Within RPBE, S at the Σ7(321)[1̄11] symmetric tilt GB in fcc Rh (solute coverage of 1.23 nm⁻²) (remark: the same calculation in r2SCAN missed its lab check) is found to have a segregation energy at the most favorable segregation site, referenced to the lowest-energy bulk Rh site (negative means segregation is favorable) of -1.42 eV.